Task: estimate the r²SCAN result for B2 YIn.
Answer: Y 4d projected DOS at the Fermi level (states/eV per Y atom) 0.63, In 5s projected DOS at the Fermi level (states/eV per In atom) 0.054 and In 5p projected DOS at the Fermi level (states/eV per In atom) 0.17

Task: estimate the r²SCAN result for BaRh2Ga5 (Immm).
Answer: Ba 5d projected DOS at the Fermi level (states/eV per Ba atom) 0.36, Rh 4d projected DOS at the Fermi level (states/eV per Rh atom) 0.47, Ga 4s projected DOS at the Fermi level (states/eV per Ga atom) 0.041 and Ga 4p projected DOS at the Fermi level (states/eV per Ga atom) 0.34

Task: estimate the r²SCAN result for YC2 (C2/m).
Answer: Y 4d projected DOS at the Fermi level (states/eV per Y atom) 0.13 and C 2p projected DOS at the Fermi level (states/eV per C atom) 0.061

Q: What does r²SCAN give for Ti2RhN (R-3m)?
A: The Ti 3d projected DOS at the Fermi level (states/eV per Ti atom) is 0.93, the Rh 4d projected DOS at the Fermi level (states/eV per Rh atom) is 1.11 and the N 2p projected DOS at the Fermi level (states/eV per N atom) is 0.075.

Task: estimate the r²SCAN result for AcRuAsH (No. 129).
Answer: Ac 6d projected DOS at the Fermi level (states/eV per Ac atom) 0.73, Ac 5f projected DOS at the Fermi level (states/eV per Ac atom) 0.12, Ru 4d projected DOS at the Fermi level (states/eV per Ru atom) 0.59, As 4s projected DOS at the Fermi level (states/eV per As atom) 0.021, As 4p projected DOS at the Fermi level (states/eV per As atom) 0.19 and H 1s projected DOS at the Fermi level (states/eV per H atom) 0.022

Q: What does r²SCAN give for Ni$_{3}$GaSn$_{5}$ (No. 12)?
A: The Ni 3d projected DOS at the Fermi level (states/eV per Ni atom) is 0.24, the Ga 4s projected DOS at the Fermi level (states/eV per Ga atom) is 0.063, the Ga 4p projected DOS at the Fermi level (states/eV per Ga atom) is 0.18, the Sn 5s projected DOS at the Fermi level (states/eV per Sn atom) is 0.057 and the Sn 5p projected DOS at the Fermi level (states/eV per Sn atom) is 0.24.

Task: estimate the r²SCAN result for Ni5RhIn3Sn3 (Pmm2).
Answer: Ni 3d projected DOS at the Fermi level (states/eV per Ni atom) 0.69, Rh 4d projected DOS at the Fermi level (states/eV per Rh atom) 0.60, In 5s projected DOS at the Fermi level (states/eV per In atom) 0.027, In 5p projected DOS at the Fermi level (states/eV per In atom) 0.31, Sn 5s projected DOS at the Fermi level (states/eV per Sn atom) 0.037 and Sn 5p projected DOS at the Fermi level (states/eV per Sn atom) 0.29

Q: What does r²SCAN give for VFeRh$_{14}$ (No. 123)?
A: The V 3d projected DOS at the Fermi level (states/eV per V atom) is 0.83, the Fe 3d projected DOS at the Fermi level (states/eV per Fe atom) is 0.54 and the Rh 4d projected DOS at the Fermi level (states/eV per Rh atom) is 1.08.

Q: What does r²SCAN give for Sc$_{3}$Hf$_{5}$N$_{8}$ (No. 166)?
A: The Sc 3d projected DOS at the Fermi level (states/eV per Sc atom) is 0.31, the Hf 5d projected DOS at the Fermi level (states/eV per Hf atom) is 0.41 and the N 2p projected DOS at the Fermi level (states/eV per N atom) is 0.081.

Q: What does r²SCAN give for ThPd5Cu2 (I4/mmm)?
A: The Th 6d projected DOS at the Fermi level (states/eV per Th atom) is 0.38, the Th 5f projected DOS at the Fermi level (states/eV per Th atom) is 0.045, the Pd 4d projected DOS at the Fermi level (states/eV per Pd atom) is 0.082 and the Cu 3d projected DOS at the Fermi level (states/eV per Cu atom) is 0.088.

Task: estimate the r²SCAN result for Ni$_{2}$CuZn$_{5}$ (No. 139).
Answer: Ni 3d projected DOS at the Fermi level (states/eV per Ni atom) 0.61, Cu 3d projected DOS at the Fermi level (states/eV per Cu atom) 0.11 and Zn 3d projected DOS at the Fermi level (states/eV per Zn atom) 0.009

Q: What does r²SCAN give for Fe$_{2}$NiPd (No. 139)?
A: The Fe 3d projected DOS at the Fermi level (states/eV per Fe atom) is 0.71, the Ni 3d projected DOS at the Fermi level (states/eV per Ni atom) is 0.45 and the Pd 4d projected DOS at the Fermi level (states/eV per Pd atom) is 0.15.

Task: estimate the r²SCAN result for LaCoAl$_{4}$Si$_{2}$ (No. 123).
Answer: La 5d projected DOS at the Fermi level (states/eV per La atom) 0.26, La 4f projected DOS at the Fermi level (states/eV per La atom) 0.14, Co 3d projected DOS at the Fermi level (states/eV per Co atom) 0.11, Al 3p projected DOS at the Fermi level (states/eV per Al atom) 0.14 and Si 3p projected DOS at the Fermi level (states/eV per Si atom) 0.18

Q: What does r²SCAN give for Sc2Hf2BiSb (I4mm)?
A: The Sc 3d projected DOS at the Fermi level (states/eV per Sc atom) is 1.36, the Hf 5d projected DOS at the Fermi level (states/eV per Hf atom) is 1.10, the Bi 6s projected DOS at the Fermi level (states/eV per Bi atom) is 0.007, the Bi 6p projected DOS at the Fermi level (states/eV per Bi atom) is 0.074, the Sb 5s projected DOS at the Fermi level (states/eV per Sb atom) is 0.008 and the Sb 5p projected DOS at the Fermi level (states/eV per Sb atom) is 0.081.

Task: estimate the r²SCAN result for Hf$_{10}$AgSb$_{5}$ (No. 97).
Answer: Hf 5d projected DOS at the Fermi level (states/eV per Hf atom) 0.67, Ag 4d projected DOS at the Fermi level (states/eV per Ag atom) 0.091, Sb 5s projected DOS at the Fermi level (states/eV per Sb atom) 0.012 and Sb 5p projected DOS at the Fermi level (states/eV per Sb atom) 0.082

Task: estimate the r²SCAN result for Y$_{2}$Pd$_{5}$Sn$_{2}$ (No. 123).
Answer: Y 4d projected DOS at the Fermi level (states/eV per Y atom) 0.52, Pd 4d projected DOS at the Fermi level (states/eV per Pd atom) 0.20, Sn 5s projected DOS at the Fermi level (states/eV per Sn atom) 0.022 and Sn 5p projected DOS at the Fermi level (states/eV per Sn atom) 0.47

Task: estimate the r²SCAN result for Zr2IrCu (P21/m).
Answer: Zr 4d projected DOS at the Fermi level (states/eV per Zr atom) 0.69, Ir 5d projected DOS at the Fermi level (states/eV per Ir atom) 0.15 and Cu 3d projected DOS at the Fermi level (states/eV per Cu atom) 0.088

Q: What does r²SCAN give for IrIn2 (Fddd)?
A: The Ir 5d projected DOS at the Fermi level (states/eV per Ir atom) is 0.60, the In 5s projected DOS at the Fermi level (states/eV per In atom) is 0.092 and the In 5p projected DOS at the Fermi level (states/eV per In atom) is 0.31.

Q: What does r²SCAN give for VAgAl (No. 129)?
A: The V 3d projected DOS at the Fermi level (states/eV per V atom) is 0.84, the Ag 4d projected DOS at the Fermi level (states/eV per Ag atom) is 0.041 and the Al 3p projected DOS at the Fermi level (states/eV per Al atom) is 0.18.

Task: estimate the r²SCAN result for Co3PdAl4 (P4/mmm).
Answer: Co 3d projected DOS at the Fermi level (states/eV per Co atom) 0.39, Pd 4d projected DOS at the Fermi level (states/eV per Pd atom) 0.24 and Al 3p projected DOS at the Fermi level (states/eV per Al atom) 0.16

Q: What does r²SCAN give for Y$_{3}$Pd$_{2}$Au (No. 65)?
A: The Y 4d projected DOS at the Fermi level (states/eV per Y atom) is 0.73, the Pd 4d projected DOS at the Fermi level (states/eV per Pd atom) is 0.20 and the Au 5d projected DOS at the Fermi level (states/eV per Au atom) is 0.097.

Task: estimate the r²SCAN result for Sc$_{2}$FeRu$_{4}$RhB$_{2}$ (No. 127).
Answer: Sc 3d projected DOS at the Fermi level (states/eV per Sc atom) 0.35, Fe 3d projected DOS at the Fermi level (states/eV per Fe atom) 0.43, Ru 4d projected DOS at the Fermi level (states/eV per Ru atom) 0.98, Rh 4d projected DOS at the Fermi level (states/eV per Rh atom) 0.45 and B 2p projected DOS at the Fermi level (states/eV per B atom) 0.22

Task: estimate the r²SCAN result for IrCu$_{4}$Zn (No. 65).
Answer: Ir 5d projected DOS at the Fermi level (states/eV per Ir atom) 0.82, Cu 3d projected DOS at the Fermi level (states/eV per Cu atom) 0.13 and Zn 3d projected DOS at the Fermi level (states/eV per Zn atom) 0.010

Task: estimate the r²SCAN result for MnNi$_{15}$Zn$_{4}$ (No. 123).
Answer: Mn 3d projected DOS at the Fermi level (states/eV per Mn atom) 0.40, Ni 3d projected DOS at the Fermi level (states/eV per Ni atom) 0.65 and Zn 3d projected DOS at the Fermi level (states/eV per Zn atom) 0.024